Computed values

Compound; Case; Method; Remark; ε_F − ε_c for the undoped host with a jellium background at matched electron concentration [eV]
HfS2 (P-3m1) with Cl on 2.08% of the S sites (6.2×10²⁰ cm⁻³); bulk layered crystal, periodic array of neutral dopants, at the undoped r2SCAN+rVV10 lattice, no spin-orbit coupling; HSE06 on r2SCAN+rVV10 geometries; not checked against measurements; 0.116